First-principles data

## InGaB2N4 (I-42m, no. 121), -1.6% axial strain in the [001] direction
DFT (r2SCAN) results
volume: 9.2 Å³/atom

## BaPt3Ag2 (P6/mmm, no. 191)
hybrid DFT (HSE06) results
volume: 20.3 Å³/atom

## Na3Sr3AsSb2 (P-62m), at 3 GPa
DFT-PBEsol results
volume: 27.4 Å³/atom

## inverse perovskite Sc3AlC
PET-OMAD-S (machine-learned potential) results
volume: 17.8 Å³/atom

## Cd2ZnSe3 (Imm2, no. 44)
PET-OMat-S (machine-learned potential) results
volume: 27.7 Å³/atom

## Rb2TiCl2Br4 (C2/m, no. 12)
DFT (r2SCAN) results
volume: 30.9 Å³/atom

## SbNO (Cc, no. 9), under biaxial strain of -0.5% in the (001) plane
hybrid DFT (HSE06) results
volume: 20.7 Å³/atom

## In5GaAsP3Sb2 (P1, no. 1)
DFT (LDA) results
volume: 27.1 Å³/atom